DFT results

Q: What does r2SCAN+rVV10 give for the reaction C6H4N3* + H2O → benzotriazole + OH* at a full inhibitor layer of benzotriazole (bound by benzotriazole + OH* → C6H4N3* + H2O; 4.2 per nm²) on amorphous HfO₂ with 6.7 OH/nm² (1.19 nm² periodic slab model) (remark: one patch of a glass that a learned potential made)?
A: The O-Hf distance of the bond formed in the reaction, in the product geometry is 1.98 Å.